First-principles data

wurtzite aluminum nitride [P63mc, hexagonal], substitutional Sr on the Al site, net spin 3 μB at charge +2 and 2 μB at charge +1, in a metastable form at charge +1 by r2SCAN meta-GGA (remark: the spin is unsure; one charge would lose its carrier to a band; such values missed their lab check) => emission FWHM at 0 K for electron capture in charge state +2 0.37 eV
silicon-I, complex formed by a substitutional S impurity and the F interstitial, net spin 0 μB at charge +1 and 1 μB at charge 0 by HSE06 hybrid DFT (remark: it has rearranged away from the named sites; depends on the cell's size; such values missed their lab check) => luminescence band width at 0 K for capture of a hole by the defect with charge 0 0.05 eV
alpha-quartz silica [P3221, trigonal], complex formed by substitutional B on the Si site and substitutional P on the Si site, net spin 1 μB at charge +1 and 0 μB at charge 0, in a metastable form at charge 0 by HSE06 hybrid DFT (remark: such values missed their lab check) => emission FWHM at 0 K for electron capture in charge state +1 0.71 eV
zinc-blende InP [F-43m], In on P's site, net spin 3 μB at charge +1 and 2 μB at charge 0 by HSE06 hybrid DFT (remark: such values missed their lab check) => emission FWHM at 0 K for electron capture in charge state +1 0.16 eV, luminescence band width at 0 K for capture of a hole by the defect with charge 0 0.15 eV
HZO [Pc, monoclinic], substitutional C on the O site, on the O site with 2 Hf + 2 Zr neighbours at a mean 2.19 Å, net spin 1 μB at charge +3 and 0 μB at charge +2 by HISS (remark: it has rearranged away from the named sites; the host also self-traps holes; such values missed their lab check) => luminescence band width at 0 K for capture of a hole by the defect with charge +2 0.54 eV
beta-silicon nitride, complex formed by substitutional C on the Si site and substitutional Ge on the Si site, net spin 1 μB at charge -1 and 0 μB at charge -2 by HSE06 hybrid DFT (remark: such values missed their lab check) => luminescence band width at 0 K for capture of a hole by the defect with charge -2 0.81 eV
zinc-blende ZnSe [F-43m], Cr on Zn's site, net spin 4 μB at charge 0 and 5 μB at charge -1 by HSE06 hybrid DFT (remark: such values missed their lab check) => luminescence band width at 0 K for capture of a hole by the defect with charge -1 0.15 eV
baddeleyite (zirconia), substitutional Mn on the Zr site, net spin 3 μB at charge 0 and 4 μB at charge -1 by r2SCAN meta-GGA (remark: such values missed their lab check) => emission FWHM at 0 K for electron capture in charge state 0 0.58 eV
rutile GeO2 [P42/mnm], W on Ge's site, net spin 0 μB at charge +2 and 1 μB at charge +1 by DD-r²SCAN (remark: such values missed their lab check) => emission FWHM at 0 K for electron capture in charge state +2 0.60 eV, luminescence band width at 0 K for capture of a hole by the defect with charge +1 0.59 eV
sinoite (disilicon dinitride oxide), substitutional Sb on the Si site, net spin 1 μB at charge -2 and 0 μB at charge -3, in a metastable form at charge -2 by r2SCAN meta-GGA (remark: one charge is never the lowest (negative U); the same atoms are lower as another defect; such values missed their lab check) => luminescence band width at 0 K for capture of a hole by the defect with charge -3 0.55 eV
monoclinic HfO2 [P21/c], Ta on Hf's site next to interstitial H, net spin 0 μB at charge 0 and 1 μB at charge -1 by DD-r²SCAN (remark: the host also self-traps holes; such values missed their lab check) => luminescence band width at 0 K for capture of a hole by the defect with charge -1 0.53 eV
4H-silicon carbide [P63mc, hexagonal], complex formed by substitutional Cl on the C site and substitutional vanadium on the Si site, on the quasi-cubic site of C and the quasi-cubic site of Si, net spin 1 μB at charge +3 and 2 μB at charge +2 by DD-r²SCAN (remark: such values missed their lab check) => emission FWHM at 0 K for electron capture in charge state +3 0.39 eV
beta-gallium oxide [C2/m, monoclinic], complex formed by substitutional Al on the Ga site and an O-site vacancy, on the O site with 3 Ga neighbours at a mean 1.91 Å and the Ga site with 6 O neighbours at a mean 2.00 Å, net spin 0 μB at charge +2 and 1 μB at charge +1, in a metastable form at charge +2 by HISS (remark: one charge is never the lowest (negative U); the pair isn't bound at some charges; one vibration describes it poorly; the host also self-traps holes; such values missed their lab check) => luminescence band width at 0 K for capture of a hole by the defect with charge +1 0.52 eV
C [Fd-3m], N on C's site, net spin 1 μB at charge 0 and 0 μB at charge -1 by HSE06 hybrid DFT (remark: such values missed their lab check) => luminescence band width at 0 K for capture of a hole by the defect with charge -1 0.38 eV
A-type lanthanum oxide, substitutional Cr on the La site, net spin 0 μB at charge +3 and 1 μB at charge +2 by DD-r²SCAN (remark: such values missed their lab check) => emission FWHM at 0 K for electron capture in charge state +3 0.49 eV
α-alumina, substitutional Na on the Al site, net spin 1 μB at charge -1 and 0 μB at charge -2 by HISS (remark: such values missed their lab check) => emission FWHM at 0 K for electron capture in charge state -1 0.86 eV